Simulation summary

CaLaCo₄ intermetallic (space group F-43m) was studied in DFT-PBEsol, where its average DOS within approximately ±0.4 eV of the Fermi level equals 1.366 states/eV per atom, its spin polarization ratio near the Fermi energy equals -50.56 % and its largest single-site spin moment (m_max) equals 0.864 μ_B.
Within optB88-vdW, a neutral lanthanum monovacancy (V_La) (3-fold site) in La₅Ir₂Sn intermetallic (space group Fmmm) (supercell size: 32 atoms) is found to have an average DOS within approximately ±0.4 eV of the Fermi level of 0.950 states/eV per atom.
Within HISS, Ba₂Mg₂Ga intermetallic (space group P-1) is found to have an average DOS within approximately ±0.4 eV of the Fermi level of 0.526 states/eV per atom.
Within r²SCAN+SOC, a neutral silicon-on-gold antisite (Si_Au) in SrAuSi (strontium gold silicide) (space group P6₃/mmc) (supercell size: 24 atoms) (remark: doubtful) is found to have an average DOS within approximately ±0.4 eV of the Fermi level of 0.402 states/eV per atom.
Within DFT-PBEsol, NiI3 (space group P321) is found to have an average DOS within approximately ±0.4 eV of the Fermi level of 1.035 states/eV per atom, a spin polarization ratio near the Fermi energy of -4.81 % and a largest single-site spin moment (m_max) of 0.464 μ_B.
Within r²SCAN+SOC, a neutral B interstitial in Pt3Au (space group R-3m) (36-atom cell) is found to have an average DOS within approximately ±0.4 eV of the Fermi level of 0.931 states/eV per atom.
In substituting for Ir in IrCo2Al3 (space group P4/mmm) (1 in 4) was studied in DFT-PBEsol, where its average DOS within approximately ±0.4 eV of the Fermi level equals 0.462 states/eV per atom, its spin polarization ratio near the Fermi energy equals 12.65 % and its largest single-site spin moment (m_max) equals 0.461 μ_B.
Within DFT-PBEsol, a neutral copper monovacancy (V_Cu) (4-fold site) in CaCu₂P₂ (calcium copper phosphide) (space group P4/nmm) (supercell size: 30 atoms) is found to have an average DOS within approximately ±0.4 eV of the Fermi level of 0.331 states/eV per atom.
Within r²SCAN+rVV10, a neutral nitrogen monovacancy (V_N) (next to 1 P) in Ni₂La₃N₃P₂ (space group I4/mmm) (supercell size: 50 atoms) is found to have an average DOS within approximately ±0.4 eV of the Fermi level of 0.281 states/eV per atom.
Within DFT-HSE06, Pt₃Ni₅ intermetallic (space group C2/m) (remark: doubtful: the cells may be in different spin or electronic states, so their differences needn't come from the stated change) is found to have an average DOS within approximately ±0.4 eV of the Fermi level of 0.344 states/eV per atom, a spin polarization ratio near the Fermi energy of -24.21 % and a largest single-site spin moment (m_max) of 1.179 μ_B.
Within DFT-PBEsol, a substitutional oxygen impurity at the boron site (O_B) (next to 5 B and 1 C) in boron carbide (B₁₃C₂) (substituted fraction x = 1/52) is found to have an average DOS within approximately ±0.4 eV of the Fermi level of 0.135 states/eV per atom.
A neutral O interstitial in HfMo2N3 (space group P6322) (36-atom cell) was studied in r²SCAN+D3(BJ), where its average DOS within approximately ±0.4 eV of the Fermi level equals 0.319 states/eV per atom.
A substitutional antimony impurity at the silicon site (Sb_Si) in δ-Al₃FeSi₂ (space group Pbcn) (substituted fraction x = 1/8) was studied in DFT (LDA), where its average DOS within approximately ±0.4 eV of the Fermi level equals 0.241 states/eV per atom.
Within DFT-r2SCAN, a substitutional zirconium impurity at the scandium site (Zr_Sc) in Sc₃Ir₂CoSn₃ intermetallic (space group P-62m) (substituted fraction x = 1/9) is found to have an average DOS within approximately ±0.4 eV of the Fermi level of 0.329 states/eV per atom, a spin polarization ratio near the Fermi energy of -13.65 %, a net magnetic moment of the simulation cell (spin only) of 1.815 μ_B and a largest single-site spin moment (m_max) of 0.829 μ_B.
A substitutional cadmium impurity at the aluminum site (Cd_Al) in PtAuAl₄ intermetallic (space group P4/mmm) (substituted fraction x = 1/16) was studied in SCAN+rVV10, where its average DOS within approximately ±0.4 eV of the Fermi level equals 0.350 states/eV per atom.
A substitutional ruthenium impurity at the iron site (Ru_Fe) (next to 8 Fe) in Fe₆Si (iron silicide) (space group R-3m) (substituted fraction x = 1/24) was studied in DFT-r2SCAN, where its average DOS within approximately ±0.4 eV of the Fermi level equals 0.589 states/eV per atom, its spin polarization ratio near the Fermi energy equals -35.32 %, its net magnetic moment of the simulation cell (spin only) equals 58.39 μ_B and its largest single-site spin moment (m_max) equals 2.752 μ_B.
Within DFT-PBEsol, a neutral native germanium interstitial (Geᵢ) in Sn₂Si₅C₆Ge (space group P1) (supercell size: 28 atoms) is found to have an average DOS within approximately ±0.4 eV of the Fermi level of 0.141 states/eV per atom.
Within HSEsol, Y2InSn2 (space group P4/mbm) is found to have an average DOS within approximately ±0.4 eV of the Fermi level of 0.423 states/eV per atom.
Within DFT-PBEsol, IrPtTe6 (space group R-3) is found to have an average DOS within approximately ±0.4 eV of the Fermi level of 0.391 states/eV per atom.
Within DFT-r2SCAN, a neutral scandium monovacancy (V_Sc) (14-fold site) in Sc₃P (scandium phosphide) (space group Pnma) (supercell size: 32 atoms) is found to have an average DOS within approximately ±0.4 eV of the Fermi level of 0.988 states/eV per atom.
Y₅Sn₃ intermetallic (space group P6₃/mcm) was studied in DFT-r2SCAN, where its average DOS within approximately ±0.4 eV of the Fermi level equals 0.583 states/eV per atom.
A neutral native carbon interstitial (Cᵢ) in Hf₂CN (space group R3m) (supercell size: 28 atoms) was studied in OFR2, where its average DOS within approximately ±0.4 eV of the Fermi level equals 0.286 states/eV per atom.
Within DFT-PBEsol, a neutral Pt-on-Rh antisite in Ru2RhPt (space group P4mm) (32-atom cell) is found to have an average DOS within approximately ±0.4 eV of the Fermi level of 1.033 states/eV per atom.
A substitutional tin impurity at the aluminum site (Sn_Al) in AlGaNP (space group P-4m2) (substituted fraction x = 1/8) was studied in DFT-HSE06, where its average DOS within approximately ±0.4 eV of the Fermi level equals 0.056 states/eV per atom.
Within DFT-PBEsol, a substitutional hafnium impurity at the strontium site (Hf_Sr) (16-fold site) in Sr₃Ag₁₁ intermetallic (space group C2/m) (substituted fraction x = 1/6) is found to have an average DOS within approximately ±0.4 eV of the Fermi level of 0.423 states/eV per atom.
Within DFT-HSE06, a neutral native copper interstitial (Cuᵢ) in HfZrCu₂Sn₄ intermetallic (space group P4mm) (supercell size: 32 atoms) is found to have an average DOS within approximately ±0.4 eV of the Fermi level of 0.309 states/eV per atom.
A substitutional zinc impurity at the thallium site (Zn_Tl) in Tl₂Fe₃S₄ (thallium iron sulfide) (space group Ibam) (12.5% Zn-doped) was studied in DFT-PBEsol, where its average DOS within approximately ±0.4 eV of the Fermi level equals 0.719 states/eV per atom.
A neutral Co vacancy (next to 8 Co and 4 Cu) in Co5NiCu2 (space group Pmm2) (32-atom cell) was studied in DFT-r2SCAN, where its average DOS within approximately ±0.4 eV of the Fermi level equals 0.830 states/eV per atom, its spin polarization ratio near the Fermi energy equals -66.66 %, its net magnetic moment of the simulation cell (spin only) equals 37.77 μ_B and its largest single-site spin moment (m_max) equals 1.970 μ_B.
A neutral platinum-on-palladium antisite (Pt_Pd) (14-fold site) in BaPt₄Pd₈ intermetallic (space group C2/m) (supercell size: 26 atoms) was studied in DFT-r2SCAN, where its average DOS within approximately ±0.4 eV of the Fermi level equals 1.146 states/eV per atom.
Within TM, arsenic on a lattice site (As_Ir) in Ir (iridium) (space group I4/mmm) (substituted fraction x = 1/36) is found to have an average DOS within approximately ±0.4 eV of the Fermi level of 0.965 states/eV per atom.
Within DFT-r2SCAN, neutral boron at an interstitial site (Bᵢ) in D019 PtCo₃ (supercell size: 24 atoms) is found to have an average DOS within approximately ±0.4 eV of the Fermi level of 0.691 states/eV per atom, a spin polarization ratio near the Fermi energy of -65.31 %, a net magnetic moment of the simulation cell (spin only) of 34.75 μ_B and a largest single-site spin moment (m_max) of 1.985 μ_B.
Within DFT-HSE06, Zr5TaC2N4 (space group P-6m2) is found to have an average DOS within approximately ±0.4 eV of the Fermi level of 0.195 states/eV per atom.